Task: estimate the SCAN result for InGaBAl3N6 (space group Cm) (remark: doubtful: the cells may differ in a second way, such as a distortion that only some of them made, so their differences needn't come from the stated change).
Answer: hole effective mass mh* harmonically averaged over directions 0.726 m0

Q: What does DFT-PBE give for H2YGaO4 (space group Pm) (remark: doubtful)?
A: The hole effective mass mh* harmonically averaged over directions is 2.829 m0.

Task: estimate the PBE+D3(BJ) result for Ga2Al4As2PSb3 (space group Pm).
Answer: hole effective mass mh* harmonically averaged over directions 0.162 m0 and mixing enthalpy with respect to Pm Ga2Al4As3Sb3 and Pm Ga2Al4P3Sb3 1.526 meV per atom

Q: What does DFT-PBE give for Sr2HfZrO6 (space group R3m)?
A: The hole effective mass mh* harmonically averaged over directions is 1.348 m0 and the highest Γ-point phonon frequency of the simulation cell is 829.2 1/cm.